r²SCAN + SOC run on hexagonal holmium hydroxide, n-type carriers finished: Seebeck coefficient at 600 K (doping 1e+18 per cm³) = -512 μV/K, Seebeck coefficient at 600 K (doping 1e+19 per cm³) = -316 μV/K, Seebeck coefficient at 600 K (doping 1e+20 per cm³) = -139 μV/K, Seebeck coefficient at 600 K (doping 1e+21 per cm³) = -37 μV/K
r²SCAN + SOC run on CsNaTe (space group P4/nmm), n-type carriers finished: Seebeck coefficient at 600 K (doping 1e+18 per cm³) = -428 μV/K, Seebeck coefficient at 600 K (doping 1e+19 per cm³) = -241 μV/K, Seebeck coefficient at 600 K (doping 1e+20 per cm³) = -120 μV/K
r²SCAN + SOC run on LaAuO3 (space group Pbcm), p-type conduction finished: Seebeck coefficient at 600 K (doping 1e+18 per cm³) = 769 μV/K, Seebeck coefficient at 600 K (doping 1e+19 per cm³) = 571 μV/K, Seebeck coefficient at 600 K (doping 1e+20 per cm³) = 372 μV/K, Seebeck coefficient at 600 K (doping 1e+21 per cm³) = 173 μV/K
r²SCAN + SOC run on SrGeO3 (space group C2/c), holes finished: Seebeck coefficient at 600 K (doping 1e+18 per cm³) = 777 μV/K, Seebeck coefficient at 600 K (doping 1e+19 per cm³) = 578 μV/K, Seebeck coefficient at 600 K (doping 1e+20 per cm³) = 380 μV/K, Seebeck coefficient at 600 K (doping 1e+21 per cm³) = 184 μV/K
HSE06 + SOC run on Ba2Sc2(B2O5)(BO3)2 (space group C2/c), n-type carriers finished: Seebeck coefficient at 600 K (doping 1e+18 per cm³) = -682 μV/K, Seebeck coefficient at 600 K (doping 1e+19 per cm³) = -483 μV/K, Seebeck coefficient at 600 K (doping 1e+20 per cm³) = -285 μV/K, Seebeck coefficient at 600 K (doping 1e+21 per cm³) = -80 μV/K
r²SCAN + SOC run on hexagonal barium bromide, n-type carriers finished: Seebeck coefficient at 600 K (doping 1e+18 per cm³) = -512 μV/K, Seebeck coefficient at 600 K (doping 1e+19 per cm³) = -316 μV/K, Seebeck coefficient at 600 K (doping 1e+20 per cm³) = -138 μV/K
HSE06 + SOC run on double perovskite Ca2MgTeO6, p-type conduction finished: Seebeck coefficient at 600 K (doping 1e+18 per cm³) = 832 μV/K, Seebeck coefficient at 600 K (doping 1e+19 per cm³) = 634 μV/K, Seebeck coefficient at 600 K (doping 1e+20 per cm³) = 436 μV/K, Seebeck coefficient at 600 K (doping 1e+21 per cm³) = 240 μV/K
HSE06 + SOC run on β-gallium oxyhydroxide, n-type carriers finished: Seebeck coefficient at 600 K (doping 1e+18 per cm³) = -436 μV/K, Seebeck coefficient at 600 K (doping 1e+19 per cm³) = -243 μV/K, Seebeck coefficient at 600 K (doping 1e+20 per cm³) = -86 μV/K
r²SCAN + SOC run on BaWTeO5F2 (space group P2_1/c), n-type carriers (remark: The electrons are so heavy that they may hop rather than move in bands, which the calculation assumes) finished: Seebeck coefficient at 600 K (doping 1e+18 per cm³) = -734 μV/K, Seebeck coefficient at 600 K (doping 1e+19 per cm³) = -536 μV/K, Seebeck coefficient at 600 K (doping 1e+20 per cm³) = -338 μV/K, Seebeck coefficient at 600 K (doping 1e+21 per cm³) = -141 μV/K
r²SCAN + SOC run on Sc3VO7 (space group C2221), holes finished: Seebeck coefficient at 600 K (doping 1e+18 per cm³) = 702 μV/K, Seebeck coefficient at 600 K (doping 1e+19 per cm³) = 504 μV/K, Seebeck coefficient at 600 K (doping 1e+20 per cm³) = 312 μV/K, Seebeck coefficient at 600 K (doping 1e+21 per cm³) = 154 μV/K
r²SCAN + SOC run on Zn5Se4S (space group R3m), n-type carriers finished: Seebeck coefficient at 600 K (doping 1e+18 per cm³) = -338 μV/K, Seebeck coefficient at 600 K (doping 1e+19 per cm³) = -157 μV/K, Seebeck coefficient at 600 K (doping 1e+20 per cm³) = -46 μV/K
HSE06 + SOC run on Cu2HgSiTe3Se (space group Cm), electrons finished: Seebeck coefficient at 600 K (doping 1e+18 per cm³) = -385 μV/K, Seebeck coefficient at 600 K (doping 1e+19 per cm³) = -206 μV/K, Seebeck coefficient at 600 K (doping 1e+20 per cm³) = -85 μV/K